First-principles data

AuPtNi₁₄ [Amm2, orthorhombic] by DFT (r2SCAN) → size of the spin moment per platinum atom with spin-orbit interaction included 0.29 μ_B, spin contribution to the total magnetic moment with SOC 10.96 μB per formula unit
In₃Zr₂Mg₃ [Pmmm, orthorhombic] by DFT (r2SCAN) → lightness (L*) 78, a* value 0.00, CIE 1976 b* coordinate 5, C*_ab 5